amorphous InGaZnO₄ (a-InGaZnO₄), O atom (bonded to 3 In; 3.40 Å from the defect) at interstitial H (charge +1; as a hydroxyl; nearest metals Zn at 2.4 Å, In at 2.7 Å, In at 2.9 Å, Zn at 2.9 Å and In at 2.9 Å) / r2SCAN (remark: such values missed their lab check; a learned potential made the glass; includes a lasting rearrangement of the glass) / ¹⁷O quadrupolar coupling constant C_Q 3.42 MHz / η (EFG) 0.52